{"compound": "ZrTi5C6 (zirconium titanium carbide)", "space_group": "C2/m, monoclinic", "system": "neutral point defect V(C) (site 1 of 2), 36-atom cell, from the pure elements", "method": "PET-MAD-S 1.6 (machine-learned potential)", "energy of formation [eV]": 0.68}
{"compound": "Ca2BiTaO6 (calcium bismuth tantalum oxide)", "space_group": "R-3, rhombohedral", "system": "neutral point defect V(O), 30-atom cell, from the pure elements", "method": "DFT (PBEsol)", "remark": "doubtful: the cells may differ in a second way, such as a distortion that only some of them made, so their differences needn't come from the stated change", "energy of formation [eV]": 4.27}
{"compound": "Ti5Nb5Mo2", "space_group": "C2/m", "system": "neutral Ti vacancy (next to 3 Mo, 8 Nb and 3 Ti), 36-atom cell, from the pure elements", "method": "DFT (r2SCAN)", "energy of formation [eV]": 2.35}
{"compound": "intermetallic Pt3Ag5", "space_group": "P4/mmm, tetragonal", "system": "neutral point defect V(Pt) (next to 4 Ag and 8 Pt), 32-atom cell, Pt-rich", "method": "hybrid DFT (HSE06)", "remark": "doubtful: it includes the strain energy of another functional's geometry", "energy of formation [eV]": 0.90}
{"compound": "intermetallic Mg3Au2In", "space_group": "Pmc21, orthorhombic", "system": "neutral point defect V(In), 24-atom cell, from the pure elements", "method": "DFT (r2SCAN)", "energy of formation [eV]": 0.73}
{"compound": "Sc4In2AlN7 (scandium indium aluminum nitride)", "space_group": "C2/m, monoclinic", "system": "neutral point defect Sc(In), 42-atom cell, from the pure elements", "method": "hybrid DFT (HSE06)", "remark": "doubtful: it includes the strain energy of another functional's geometry", "energy of formation [eV]": -4.82}
{"compound": "intermetallic Au12AgZn3", "space_group": "P4/mmm, tetragonal", "system": "neutral point defect Au(i), 32-atom cell, from the pure elements", "method": "r2SCAN+rVV10", "energy of formation [eV]": 2.57}
{"compound": "Ti2Rh2Ni2GaAl", "space_group": "P-4m2, tetragonal", "system": "neutral point defect V(Ga), 32-atom cell, from the pure elements", "method": "hybrid DFT (HSE06)", "remark": "doubtful: it includes the strain energy of another functional's geometry", "energy of formation [eV]": 2.66}